Compound, Space group, Functional, Piezoelectric d coefficient for hydrostatic loading [pC/N], max. piezoelectric shear coefficient d_shear [pC/N], Maximum thickness-shear mode (TSM) coupling k² [%]
Li2MgCl4, #7, r2SCAN, 2.7, 28.5, 12.7